{"compound": "Ga3AlN4", "space_group": "Cm", "method": "DFT-PBEsol", "V/N [A^3/atom]": 11.1}